According to PBEsol+DMFT, TaMoS4 (space group P-6m2, #187) (-1.5% uniaxial strain along [0001]) has a maximum long-time d-shell magnetic moment in the paramagnetic phase of 0.055 Bohr magnetons, a maximum short-time (τ = 0) d-shell moment of 1.742 Bohr magnetons and a mass enhancement m*/m of 1.006.
At the PBEsol+DMFT level, Al2FeTa6 (space group P-62m, #189) (on the lattice of Zr6FeAl2) shows a maximum long-time d-shell magnetic moment in the paramagnetic phase of 0.254 Bohr magnetons, a maximum short-time (τ = 0) d-shell moment of 1.776 Bohr magnetons and a mass enhancement m*/m of 1.065.